Computed values

Crystal & Symmetry & System & Method & Remark & Result \\
\hline
the reaction MoCl4* → MoCl3* + Cl* on Mo(110) precovered with 5.3 Cl per nm² & - & 1.12 nm² cell & rev-vdW-DF2 & the layer rearranges into a higher form than its reference, and a lower one may exist; further bonds break past the saddle & Mo-Cl separation at the saddle point for the dissociating bond 3.03 Å; magnitude of the imaginary frequency at the transition state in the rigid-slab approximation 55 cm⁻¹; net Bader charge of the adsorbate at the transition state -1.34 e; change in forward activation energy on including zero-point energy -0.02 eV \\
InGaZnO$_{4}$ (amorphous) & - & Zn atom (bonded to 4 O; 2.96 Å from the defect) at an O vacancy holding one H (charge -1; as H on metal; the missing O was bonded to 1 Ga and 2 Zn; nearest metals Ga at 1.8 Å, Zn at 2.1 Å, In at 2.5 Å, Zn at 3.0 Å and Zn at 3.4 Å) & LAK on r²SCAN geometries & such values missed their lab check; a learned potential made the glass; metals trap two of the electrons, and in HSE06 such forms are almost never as stable as charge +1; includes a lasting rearrangement of the glass & ⁶⁷Zn quadrupole coupling C_Q (eQV_zz/h) 32.3 MHz \\
diamond cubic Si & Fd$\bar{3}$m & substitutional Cu, spin magnetic moments of 0 and 1 μB in charge states -1 and -2, respectively & HSE & the spin is unsure; such energies were too low in their lab check & vertical optical emission energy, conduction band to defect, charge -1 before capture 0.08 eV; vertical optical transition energy for electron ionization at q = -2 0.29 eV; vertical luminescence energy for valence-band hole capture, initial defect charge -2 0.85 eV; vertical photoionization energy for hole emission from charge state -1 1.06 eV \\
amorphous SiO2 with 4.1 OH per nm² & - & reaction O-[C3H9Si]* + MoO2Cl2 → O-MoOCl2(O[C3H9Si])* at a full inhibitor layer of (dimethylamino)trimethylsilane (bound by SiMe3(NMe2) + H* → SiC3H9* + C2H7N; 2.8 per nm²), 1.45 nm² cell & ωB97M-V//r²SCAN+rVV10 & not checked against measurements; an unconfirmed saddle; one patch of a glass that a learned potential made; the slab has a lower form & TS energy relative to separated reactants 0.96 eV; energy barrier with respect to the adsorbed state 1.44 eV \\
monoclinic HfO$_{2}$ & P2$_{1}$/c & complex formed by N at an interstitial site and N at an interstitial site, charge +2, on the O site with 3 Hf at 2.04 to 2.14 Å, atom: Hf with 7 O at 2.00 to 2.24 Å and 2 N at 2.74 to 2.82 Å, 2.7 Å from the defect & HSE06 ΔSCF on r²SCAN geometries & such values missed their lab check, which had only other elements; the frozen core may make Hf's shifts 10 to 20% too large & ΔBE(Hf 4f) vs. defect-free bulk 0.69 eV \\
CH2CNC adsorbed on Ru(0001) precovered with 3.9 N per nm² & - & 1.02 nm² cell & rev-vdW-DF2 & the layer rearranges into a higher form than its reference, and a lower one may exist; the search may have missed a lower arrangement of the layer & Bader charge on the adsorbate (net) -0.82 e; change in surface work function after adsorption -0.09 eV; highest unscaled harmonic adsorbate frequency ω$_{max}$ 3064 cm⁻¹ \\